Within HSE06, the (10-10) facet of MgLaPd (P-62m, #189) (19.8 Å thin film) is found to have a density of states N(E) averaged over approximately E_F ± 0.2 eV of 0.689 states/eV per atom. La2AlSi (P21/m, #11) was studied in AM05, where its density of states N(E) averaged over approximately E_F ± 0.2 eV equals 0.918 states/eV per atom. A film, in (0001) orientation, of Ru2IrO6 (film thickness ~8 Å, {111}-oriented with respect to the parent cubic axes, S in place of the outermost O) was studied in PBEsol+SOC, where its density of states N(E) averaged over approximately E_F ± 0.2 eV equals 0.567 states/eV per atom. A film, in (010) orientation, of Nb3WMo2 (~8 Å thick ({100} of the parent tetragonal lattice)) was studied in HSE06, where its density of states N(E) averaged over approximately E_F ± 0.2 eV equals 0.777 states/eV per atom. A film, in (111) orientation, of Rh3Ga (~13 Å thick, outermost Ga replaced by Pt) was studied in rev-vdW-DF2, where its density of states N(E) averaged over approximately E_F ± 0.2 eV equals 1.200 states/eV per atom. WCr (P4/nmm, #129) was studied in BLYP, where its density of states N(E) averaged over approximately E_F ± 0.2 eV equals 0.604 states/eV per atom and its mean carrier speed at the Fermi energy equals 3.823 10⁵ m/s. Within r2SCAN+SOC, YHfPt4Ga2 (P-6m2, #187) is found to have a density of states N(E) averaged over approximately E_F ± 0.2 eV of 0.458 states/eV per atom. Within HSE06, AuAg6Zn2 (C2/m, #12) (remark: doubtful) is found to have a density of states N(E) averaged over approximately E_F ± 0.2 eV of 0.256 states/eV per atom. The (11-20) surface of Ti4C2AsP (P-6m2) (4.7 Å film) was studied in v2-sregTM (remark: doubtful), where its density of states N(E) averaged over approximately E_F ± 0.2 eV equals 0.481 states/eV per atom. The (100) surface of YMnPdSi2 (I-4m2) (8.0 Å film) was studied in optPBE-vdW, where its density of states N(E) averaged over approximately E_F ± 0.2 eV equals 0.769 states/eV per atom, its spin polarization near the Fermi level equals -17.62 % and its largest local magnetic moment (spin contribution) equals 3.343 μ_B. The (100) facet of TiWCu (P4/nmm, #129) (6.3 Å thin film) was studied in vdW-DF, where its density of states N(E) averaged over approximately E_F ± 0.2 eV equals 1.063 states/eV per atom. The (010) surface of Hf3WC4 (C2/m) (4.8 Å film) was studied in r2SCAN+SOC, where its density of states N(E) averaged over approximately E_F ± 0.2 eV equals 0.347 states/eV per atom. Within HSE06, the (110) surface of MgHfZrZn (P4mm) (10.9 Å film) is found to have a density of states N(E) averaged over approximately E_F ± 0.2 eV of 0.657 states/eV per atom. The (11-20) facet of AuAg4In (P3m1, #156) (7.4 Å thin film) was studied in HSEsol, where its density of states N(E) averaged over approximately E_F ± 0.2 eV equals 0.277 states/eV per atom. Within r2SCAN+rVV10, the (100) facet of HfRuPdGa (I-4m2, #119) (4.2 Å thin film) is found to have a density of states N(E) averaged over approximately E_F ± 0.2 eV of 0.609 states/eV per atom. Within optB88-vdW, FeIr3Ga2 (P4/mmm, #123) is found to have a density of states N(E) averaged over approximately E_F ± 0.2 eV of 0.493 states/eV per atom, a spin polarization near the Fermi level of -51.09 % and a largest local magnetic moment (spin contribution) of 2.992 μ_B.